First-principles data

HfWO4 [P2/c] by DFT-r2SCAN → maximum local moment m_max 0.71 μB, magnetisation μ0M 0.00 T, energy of the lowest non-ferromagnetic order relative to the ferromagnetic state -14 meV per magnetic atom
NiYO3 [Pnma, No. 62], j: 0.5, double counting: following, bands: r2scan, kelvin: 600 by r²SCAN+DMFT at 600 K with J = 0.5 eV → magnetic-ion share of the DMFT DOS at the gap edge where that share is smaller (0 if gapless or if a wide band sets the gap) 0.00 %
AlFe10B3 [Fm-3m, No. 225] by DFT-r2SCAN → modulus of rigidity (G) 83 GPa, Young's modulus of elasticity 216 GPa
W3V3Si2 [R32, No. 155] by r²SCAN+rVV10 → ΔHf -0.41 eV/atom
In3Mg5 (110) [Fmmm, No. 69] by DFT-r2SCAN → surface energy 0.54 J/m²
stillwellite-type BaBPO5 by r²SCAN0 → theoretical bandgap 8.76 eV
C6O3N6 [P2_1, No. 4] by r²SCAN+D4 → average volume per atom 12.9 Å3/atom
SnTi5 (100) [Cmmm, No. 65] by DFT-r2SCAN → surface energy 1.76 J/m²
BiPdY [P6_3/mmc, No. 194], spin polarisation off by DFT-r2SCAN → ΔHf -0.86 eV/atom
Mn3CrP4 [Pm, No. 6] by DFT-r2SCAN → average discharge voltage to a 0.05 V cutoff vs. Li metal 0.69 V, gravimetric Li capacity (0.05 V lower cut-off) 944 mAh/g, ΔV/V0 after Li uptake to a lower cutoff of 0.05 V 164 %
Mn2Ca2C3 [C2/m, No. 12] by PBEsol+DMFT at 600 K with a fixed double counting, paramagnetic → Eg (DMFT, paramagnetic) 0.0 eV, DMFT quasiparticle mass enhancement m*/mb 1.27, DMFT electronic specific heat coefficient per formula unit 13.3 mJ/(mol K²), largest equal-time local moment along one axis in DMFT 1.88 μB, largest persistent on-site moment along one axis in the paramagnetic DMFT solution 0.29 μB
Ba3Zr2O7 [I4/mmm] by DFT-HSE06 → theoretical Eg (direct) 4.86 eV